Calculated properties

[MS-B86bl] Y2PtTe, (11-20) film, about 12 Å thick (on the ordered crystal's own axes): vacuum work function = 3.2 eV
[GGA-PBEsol] Ba2ZnGa3Al4 [C222], Ga-site Cd (CdGa) (5-fold site), 1 in every 9 substituted: DOS within ~0.4 eV of E_F = 0.321 states/eV per atom
[HSE] La2MnIr3Si4 [P-4m2], neutral Mn-on-La antisite, 30-atom cell, from the pure elements (remark: doubtful: it includes the strain energy of another functional's geometry): formation enthalpy = 3.0 eV
[MACE-MPA-0 (machine-learned potential)] DyY3Ni2Ge6 [P6/mmm]: mean atomic volume = 20 A^3/atom
[r²SCAN] D022 VPt3 [I4/mmm], Cu substituting for V, 1 in 8 (remark: doubtful): substitution energy E_sub = 1.7 eV
[TM] Al4BN2As3 [Cm]: DOS within ~0.4 eV of E_F = 0.149 states/eV per atom
[r²SCAN] TiV4Cr [C2/m], (010) surface, film 6.2 angstroms in thickness: DOS within ~0.2 eV of E_F = 1.343 states/eV per atom
[GGA-PBEsol] SrVSbO6 [Cm] (remark: doubtful: two programs disagree under PBEsol): effective mass of electrons = 3.76 m_0